Computed values

We ran TASK on H interstitial near the HfSiO4–Si(001) interface (0.1 Å into the Si from interface 2, the lower (001) face of Si against HfSiO4, bonded to 1 O at charge +1, bonded to 1 Si at charge -1) (remark: one site in one model; its rebonding leaves an atom further out short of a bond; the same calculation in HSE06 missed its lab check) and found that its E_t − E_v (+1/-1), Si is 0.44 eV. When O interstitial near the HfO2–Si(001) interface (0.7 Å into the Si from interface 1, the upper (001) face of Si against HfO2, bonded to 2 Si at charge 0, bonded to 1 Hf + 2 Si at charge -2) is calculated with TASK (remark: one site in one model; one charge is only metastable; not converged with the cell's size; the same calculation in HSE06 missed its lab check), the E_t − E_v (0/-1), Si is 2.40 eV. When a Si vacancy near the interface of Si2N2O on Si(001) (5.0 Å into the Si from interface 2, at a site bonded to 4 Si) is calculated with DFT (r2SCAN) (remark: one site in one model; one charge is only metastable; a nearby site is lower; a lower state of another sort isn't counted; the carrier is trapped on other atoms nearby; the same calculation in HSE06 missed its lab check), the E_t − E_v (-1/-2), Si is 1.16 eV. We ran hybrid DFT (HSE06) on N_Si–H complex near the SiO2/Si(001) interface (model 2) (0.8 Å deep in a-SiO2, measured from interface 1) (remark: one site in one model; a metastable level; includes a wider rearrangement of the stack; its rebonding leaves an atom further out short of a bond; its depth differs with its charge; this method missed its lab check) and found that its E_t − E_v (+2/+1), Si is 0.08 eV. When As on the dangling-bond Si site of N_2O≡Si•, near the Si4O5N2-on-Si(001) interface (1.9 Å deep in a-Si4O5N2, measured from interface 1) is calculated with DFT (r2SCAN) (remark: one site in one model; one charge is only metastable; the same calculation in HSE06 missed its lab check), the E_t − E_v (0/-1), Si is 1.71 eV. We ran hybrid DFT (HSE06) on interstitial H near the interface of ZrO2/SiO2 on Si(001) (in amorphous ZrO2, 2.0 Å away from interface 3, the second interface between SiO2 and ZrO2, in charge state +1 bonded to 1 O, in charge state -1 to 2 Zr) (remark: one site in one model; not converged with the cell's size; its depth differs with its charge; this method missed its lab check) and found that its E_t − E_v (+1/-1), Si is 0.49 eV, its distance of the (+1/-1) trap level below E_C of Si is 0.64 eV, its (+1/-1) charge transition level above the VBM of amorphous ZrO2 is 3.75 eV, its E_c − E(+1/-1), amorphous ZrO2 is 1.31 eV, its (+1/-1) charge transition level above the VBM of amorphous SiO2 is 4.34 eV and its E_c − E(+1/-1), amorphous SiO2 is 3.14 eV. We ran TASK on an O vacancy with added 2 H near the interface of Hf0.5Zr0.5O2/SiO2 on Si(001) (0.1 Å into the amorphous Hf0.5Zr0.5O2 from interface 2, the first interface of SiO2 with Hf0.5Zr0.5O2) (remark: one site in one model; one charge is only metastable; includes a wider rearrangement of the stack; the same calculation in HSE06 missed its lab check) and found that its E_t − E_v (+2/0), Si is -0.46 eV. We ran DFT (r2SCAN) on a near-interface S–H complex (S on the Si site) in Si3N4/Si(001) (depth in Si = 3.3 Å, relative to interface 1) (remark: one site in one model; one charge is only metastable; the same calculation in HSE06 missed its lab check) and found that its E_t − E_v (+3/+2), Si is -0.06 eV, its E_t − E_v (+3/+1), Si is -0.46 eV and its E_t − E_v (+2/+1), Si is -0.87 eV. When an O vacancy with 2 N in place of 2 O beside it near the interface of Al2O3 on Si(001) (0.2 Å into the amorphous Al2O3 from interface 1, the upper (001) face of silicon against Al2O3) is calculated with HISS (remark: one site in one model; a metastable level in HSE06; includes a wider rearrangement of the stack; its rebonding leaves an atom further out short of a bond; the same calculation in HSE06 missed its lab check), the E_t − E_v (-1/-2), Si is 0.26 eV.